Simulation summary

formula	space group	case	functional	remark	result
β-Ga2O3	C2/m	Mg on Ga's site next to interstitial Ga, charge 0, on the Ga site with 6 O at 1.94 to 2.08 Å	r2SCAN	-	atoms-in-molecules (AIM) charge of one oxygen atom 5.3 Å from the defect's center -1.31 e
ordered Hf₀.₅Zr₀.₅O₂	No. 7	vacancy-Ta pair (Vac_Zr–Ta_Hf), defect with net charge -3 in the polar orthorhombic polymorph, (001) planes occupied alternately by hafnium and zirconium	r2SCAN	-	atoms-in-molecules (AIM) charge of one oxygen atom 3.0 Å from the defect's center -1.23 e; atoms-in-molecules (AIM) charge of one zirconium atom 3.0 Å from the defect's center 2.63 e; atoms-in-molecules (AIM) charge of one oxygen atom 3.1 Å from the defect's center -1.28 e; atoms-in-molecules (AIM) charge of one oxygen atom 3.2 Å from the defect's center -1.30 e; atoms-in-molecules (AIM) charge of one zirconium atom 3.3 Å from the defect's center 2.62 e; atoms-in-molecules (AIM) charge of one oxygen atom 3.6 Å from the defect's center -1.32 e
bare (101̄0) facet of hexagonal wurtzite ZnO	-	surface O atom (bonded to 2 Zn, and to Cl of the adsorbate; level with the adsorbate-free surface's top heavy atom) beside reacted ClF3 (split into ClF2 (on O and Zn) and F (on Zn)), at a coverage of 0.75/nm²	r²SCAN on r²SCAN+rVV10 geometries	other products may be lower	ground-state Bader charge of O -0.86 e
WN	Pm-3m	interstitial O, most stable site, O takes a site of N and pushes that atom out, O next to 4 W, host N displaced off the lattice sites	r2SCAN	-	partial charge on oxygen from Bader analysis -1.25 e; volume of the O atom's Bader basin 10.2 Å3
bare Pt(111)	-	O atom (in Cl3MoO; bonded to Mo) of the adsorbed product of the step MoOCl4 → MoOCl3* + Cl*, coverage 0.94 per nm²	r²SCAN on r²SCAN+rVV10 geometries	the program warned about the relaxation's electronic state; the product may have lower forms	ground-state Bader charge of O -0.72 e; atoms-in-molecules (AIM) charge on O with the core vacancy present and its charge counted -0.54 e; Bader electrons gained by the adsorbate upon core-hole creation (overestimates the charge transfer) 0.86
bare Ta(110)	-	O atom (bonded to H and C, and to 2 Ta of the surface) of intact adsorbed EtOH, coverage 0.81 per nm²	r²SCAN on r²SCAN+rVV10 geometries	at best metastable, as a reacted form is lower	ground-state Bader charge of O -1.32 e; atoms-in-molecules (AIM) charge on O with the core vacancy present and its charge counted -0.96 e; Bader electrons gained by the adsorbate upon core-hole creation (overestimates the charge transfer) 0.59
bare hexagonal La2O3(0001)	-	surface O atom (bonded to 3 La, and to Si of the adsorbate; 0.5 Å above the adsorbate-free surface's top heavy atom) beside reacted SiH2I2 (split into H2ISi (on La and O) and I (on La)), coverage 0.83 per nm²	r²SCAN on r²SCAN+rVV10 geometries	other products may be lower	ground-state Bader charge of O -1.57 e
hydroxylated monoclinic ZrO2(-111), with 4.5 bridging OH per nm²	-	surface O atom (bonded to H and Zr, and to Al of the adsorbate; 0.9 Å above the adsorbate-free surface's top heavy atom) beside intact adsorbed AlEt3, coverage 0.75 per nm²	r²SCAN on r²SCAN+rVV10 geometries	a bond of the surface opens	ground-state Bader charge of O -1.41 e; atoms-in-molecules (AIM) charge on O with the core vacancy present and its charge counted -0.95 e